A 2D form of Bi$_3$SbSeTe$_5$ (space group No. 8) (1-layer) was studied in PBE+D3(BJ), where its m$_e$* equals 0.10 m_0.